Simulation summary

## SrCaNI (space group R3m)
PBEsol results
bulk modulus B_0: 51 GPa

## Mg-Sc-Pd compound MgSc₂Pd₃ (space group P4/mmm)
PET-OMat-S (machine-learned potential) results
bulk modulus B_0: 98 GPa

## tantalum titanium carbide Ta₃TiC₂ (space group Pm)
PET-OMAD-S (machine-learned potential) results
remark: doubtful: the cell is unstable against strain in DFT
bulk modulus B_0: 208 GPa

## hafnium gallium carbide Hf₂GaC (space group R3m)
PET-OMAD-S (machine-learned potential) results
bulk modulus B_0: 130 GPa

## hcp Ag
PBEsol results
bulk modulus B_0: 117 GPa
lab value: Ag (fcc, Fm-3m): bulk modulus 103.6 GPa (298 K)

## Sr₂Au₂AsPO₈ (space group Amm2)
MACE-MPA-0 (machine-learned potential) results
bulk modulus B_0: 87 GPa

## Zr-Ti-Zn compound ZrTiZn (space group I4mm)
PBEsol results
bulk modulus B_0: 112 GPa

## Ti2MoAl3 (space group Cmmm)
PBEsol results
bulk modulus B_0: 140 GPa

## Sr-Zn-Sn compound SrZnSn (space group P6₃/mmc)
HSE06 results
bulk modulus B_0: 41 GPa

## LuMnNO (space group P4/mmm)
PBEsol results
remark: not the ground state
bulk modulus B_0: 163 GPa

## ordered Mg₀.₅Cd₀.₂₅Zn₀.₂₅S (space group P4̄m2)
PBEsol results
bulk modulus B_0: 63 GPa

## Y₄Zr₂CN₅ (space group C2/m)
PET-OMat-S (machine-learned potential) results
bulk modulus B_0: 170 GPa

## indium gallium aluminum phosphide InGa₃Al₂P₆ (space group Pmm2)
GFN1-xTB (tight binding) results
bulk modulus B_0: 71 GPa

## KAuSeS (space group Pmc2₁)
SevenNet-0 (machine-learned potential) results
bulk modulus B_0: 15 GPa

## ordered Ba₀.₅Ca₀.₅IrGe₃ (space group Amm2)
MACE-MPA-0 (machine-learned potential) results
bulk modulus B_0: 85 GPa

## yttrium indium copper telluride YInCu₂Te₄ (space group P2/m)
PBEsol results
bulk modulus B_0: 42 GPa

## ordered Cd₀.₂₅Hg₀.₇₅Se₀.₇₅Te₀.₂₅ (space group R3m)
PET-MAD-S 1.6 (machine-learned potential) results
bulk modulus B_0: 44 GPa

## InGaAlP3 (space group P63mc)
PBEsol results
bulk modulus B_0: 78 GPa

## TiCu2 (space group P6/mmm)
r2SCAN results
bulk modulus B_0: 148 GPa

## barium silver copper phosphide Ba₂AgCuP₂ (space group P6̄m2)
HSE06 results
bulk modulus B_0: 57 GPa

## Ba-Mg-Sn compound Ba₄MgSn (space group P4/mmm)
HSE06 results
bulk modulus B_0: 14 GPa

## Sr2NiO2F2 (space group I4/mmm)
MACE-MPA-0 (machine-learned potential) results
bulk modulus B_0: 69 GPa

## delafossite AgAlO₂ (space group R3̄m)
PBEsol results
bulk modulus B_0: 171 GPa

## ordered Nb₀.₅Ta₀.₅Mo₂ (space group Cmm2)
SevenNet-l3i5 (machine-learned potential) results
bulk modulus B_0: 234 GPa

## Zr-Ta-Ru-In compound ZrTa₂Ru₆In₃ (space group Cmmm)
PBEsol results
bulk modulus B_0: 215 GPa

## rubidium gallium oxide RbGaO₂ (space group I4̄2d)
PBEsol results
bulk modulus B_0: 68 GPa

## Hf-Nb-Al compound Hf₂NbAl (space group P4/mmm)
MACE-MPA-0 (machine-learned potential) results
bulk modulus B_0: 135 GPa

## Ca-Pd-Li-Zn compound CaPdLiZn (space group R3m)
PBEsol results
bulk modulus B_0: 43 GPa

## Cr-Ni-Ir-Pt compound CrNiIrPt (space group Pmmm)
PET-OMat-S (machine-learned potential) results
bulk modulus B_0: 220 GPa

## La4NiPt3Zn2 (space group Cm)
r2SCAN results
bulk modulus B_0: 91 GPa

## ordered K₀.₅Na₀.₅MgSn₂O₅F (space group C2/m)
SevenNet-l3i5 (machine-learned potential) results
bulk modulus B_0: 35 GPa

## Dy-Au-Ga compound DyAu₃Ga₂ (space group P6/mmm)
MACE-MPA-0 (machine-learned potential) results
bulk modulus B_0: 91 GPa